Formula, Space group, Method, Mass per unit volume [g/cm³], ΔE vs. competing phases [meV per atom], Cohesive energy (E_coh) [eV atom⁻¹]
Ga2 O5 Sn2, P2/c, r2SCAN+rVV10, 5.95, 47, 4.82